Calculated properties

Formula  Functional  Remark  Result
Cu on S's site in free-standing monolayer 2H-MoS2  dielectric-dependent range-separated hybrid r2SCAN  -  q at E<sub>F</sub> = E<sub>VBM</sub> + E<sub>g</sub>/2 0.00 e; upper end of the range of stable charges 1 e; minimum stable defect charge q<sub>min</sub> -1 e
adsorbed Se atom on an isolated WSe<sub>2</sub> monolayer (2H polytype) with both in-plane lattice constants expanded by 2%  hybrid DFT (HSE06)  -  q at E<sub>F</sub> = E<sub>VBM</sub> + E<sub>g</sub>/2 0.00 e; one and only stable charge state 0.00 e
Pd substituting for S in free-standing monolayer 2H-WS<sub>2</sub>  rev-vdW-DF2  -  q at E<sub>F</sub> = E<sub>VBM</sub> + E<sub>g</sub>/2 0.00 e
hydrogen on the nitrogen site in freestanding monolayer h-BN  dielectric-dependent range-separated hybrid r2SCAN  -  q at E<sub>F</sub> = E<sub>VBM</sub> + E<sub>g</sub>/2 0.00 e; upper end of the range of stable charges 2 e; minimum stable defect charge q<sub>min</sub> -1 e
Re_Mo–V_Se complex in free-standing monolayer 2H-MoSe<sub>2</sub>  dielectric-dependent range-separated hybrid r2SCAN  -  q at E<sub>F</sub> = E<sub>VBM</sub> + E<sub>g</sub>/2 0.00 e; upper end of the range of stable charges 1 e; minimum stable defect charge q<sub>min</sub> -1 e
free-standing 1T-PtSe<sub>2</sub> monolayer with O at the Se site  r2SCAN+rVV10  -  q at E<sub>F</sub> = E<sub>VBM</sub> + E<sub>g</sub>/2 0.00 e
single Si atom adsorbed on a suspended 2H-MoTe<sub>2</sub> monolayer  dielectric-dependent range-separated hybrid r2SCAN  a charge is only barely stable  q at E<sub>F</sub> = E<sub>VBM</sub> + E<sub>g</sub>/2 0.00 e; upper end of the range of stable charges 2 e; minimum stable defect charge q<sub>min</sub> -1 e